We ran PBEsol on the neutral V_{Si} defect (site 1 of 2) in ordered Sn0.25Ge0.25Si0.5O2 in P2, #3 (supercell of 24 atoms) and found that its computed largest gap near E_F is 3.001 eV and its computed E_gap (HOMO-LUMO) is 0.000 eV.
When rubidium sodium platinum arsenide (RbNaPtAs2) in Cmcm, #63 is calculated with optB88-vdW, the computed largest gap near E_F is 0.250 eV and the computed E_gap (HOMO-LUMO) is 0.250 eV.